| formula | space group | functional | result |
|---|---|---|---|
| Bi₂MnGeS₆ | R3, #146 | r²SCAN | electron effective mass m_n* (density of states) 2.4 mₑ; effective density of states for electrons at T = 300 K 9.3e+19 cm⁻³; ΔE to next CB (same spin) 0.20 eV; m_h* 1.1 mₑ; m_dh* 2.1 mₑ; effective valence band density of states (300 K) 7.6e+19 cm⁻³ |
| Ra₂CuO₂Br | R-3m, #166 | r2SCAN+rVV10 | electron effective mass m_n* (density of states) 0.51 mₑ; effective density of states for electrons at T = 300 K 9.3e+18 cm⁻³; energy separation to the next conduction band 1.35 eV; m_h* 10 mₑ; m_dh* 18 mₑ; effective valence band density of states (300 K) 1.9e+21 cm⁻³ |
| SrNiOsO6 | P312 | r2SCAN+U | electron effective mass m_n* (density of states) 0.47 mₑ; effective density of states for electrons at T = 300 K 8e+18 cm⁻³; ΔE to next CB (same spin) 0.62 eV; ΔE from CBM to opposite-spin CBM 0.14 eV; m_h* 3.2 mₑ; m_dh* 3.2 mₑ |
| Cs₃Lu₂Cl₉ | R-3c, #167 | r2SCAN+rVV10 | electron effective mass m_n* (density of states) 3.3 mₑ; effective density of states for electrons at T = 300 K 1.5e+20 cm⁻³; energy separation to the next conduction band 0.07 eV; m_h* 4.5 mₑ; m_dh* 3.5 mₑ; effective valence band density of states (300 K) 1.6e+20 cm⁻³ |
| C₁₀H₁₆N₄O₈P₂ | P-1, #2 | r2SCAN+rVV10 | electron effective mass m_n* (density of states) 10 mₑ; effective density of states for electrons at T = 300 K 8.1e+20 cm⁻³; energy separation to the next conduction band 0.06 eV; m_h* 8.7 mₑ; m_dh* 11 mₑ; effective valence band density of states (300 K) 8.6e+20 cm⁻³ |
| C₁₇H₁₅FO₃S | P-1, #2 | r2SCAN+rVV10 | electron effective mass m_n* (density of states) 10 mₑ; effective density of states for electrons at T = 300 K 8.4e+20 cm⁻³; energy separation to the next conduction band 0.00 eV; m_h* 9.8 mₑ; m_dh* 7.2 mₑ; effective valence band density of states (300 K) 4.9e+20 cm⁻³ |
| LaCO | C2/m, #12 | r²SCAN | electron effective mass m_n* (density of states) 3.9 mₑ; effective density of states for electrons at T = 300 K 1.9e+20 cm⁻³; energy separation to the next conduction band 0.73 eV; m_h* 2.0 mₑ; m_dh* 3.9 mₑ; effective valence band density of states (300 K) 1.9e+20 cm⁻³ |
| BaPbGa₄O₈ | Imm2, #44 | r²SCAN | electron effective mass m_n* (density of states) 2.8 mₑ; effective density of states for electrons at T = 300 K 1.2e+20 cm⁻³; energy separation to the next conduction band 0.88 eV; m_h* 5.9 mₑ; m_dh* 7.3 mₑ; effective valence band density of states (300 K) 4.9e+20 cm⁻³ |